First-principles data

When Cs3Eu4Cl12 [Im-3] is calculated with r2SCAN+rVV10, the enthalpy of formation is -2.64 eV per atom. When KYC₂N₄ [#60] is calculated with r2SCAN shifted to the HSE06 gap, the a-axis refractive index at 589 nm is 2.24, the refractive index along the b axis at 589 nm is 1.72 and the index of refraction for c-polarized light (589 nm) is 1.68. When potassium hexaboride (KB₆) [#221] is calculated with r²SCAN, the unscreened Drude plasma frequency ħω_p is 4.57 eV, the lowest plasmon energy is 2.11 eV, the onset of interband transitions is 0.36 eV, the transparency window width above the plasmon energy is 0.97 eV, the localised surface plasmon Q factor (−ε_1/ε_2) for 633 nm light is 2.4 and the solar-weighted absorptance of an optically thick sample is 42 %. When SrGeN2 [Pbca] is calculated with r²SCAN, the minimum germanium–nitrogen bond distance d_min is 1.86 angstrom and the minimum strontium–nitrogen bond distance d_min is 2.55 angstrom. We ran r²SCAN on InAcNa₂S₄ [#74] and found that its average atomic basin volume of sodium from Bader analysis is 9.8 Å^3, its average atomic basin volume of indium from Bader analysis is 16.3 Å^3, its average atomic basin volume of actinium from Bader analysis is 24.0 Å^3 and its average atomic basin volume of sulfur from Bader analysis is 33.6 Å^3. We ran r2SCAN+U on Ta₂FeK₃O₉ [#164] and found that its modulus of the Fe atomic spin moment with SO coupling is 4.04 Bohr magnetons and its net μ_spin (SOC) is 6.99 μB per formula unit. When C₁₃H₂₁NO₂S₂ [#4] is calculated with r2SCAN+rVV10, the computed bandgap energy is 4.20 eV. When Sc5Mg2Pd2Au [P4/mbm] is calculated with r²SCAN, the intensity reflection coefficient at 450 nm is 53 %, the intensity reflection coefficient at 550 nm is 55 %, the intensity reflection coefficient at 633 nm is 59 % and the intensity reflection coefficient at 650 nm is 59 %. We ran r²SCAN on Zn₂Rh₂CaB [#123] and found that its zinc electric field gradient (V_zz) is -5.87 ×10²¹ V/m², its EFG asymmetry parameter η at the Zn site is 0.00, its Zn NQCC (absolute value) is 17.3 MHz, its highest NQR transition frequency for Zn is 5.19 MHz, its boron electric field gradient (V_zz) is 1.71 ×10²¹ V/m² and its EFG asymmetry parameter η at the B site is 0.00. We ran r2SCAN+rVV10 on cerium monotelluride (CeTe) [#225] and found that its computed SOC-corrected band gap is 0.00 eV. We ran r²SCAN on the 193Ir Mössbauer spectrum of Ir₃La₄ [#166] and found that its site-averaged isomer shift δ_IS (rel. to Ir metal) is 2.50 mm/s. We ran r²SCAN on CoFeV₂Zr₂ [#38] and found that its volume is 15.5 Å³ per atom.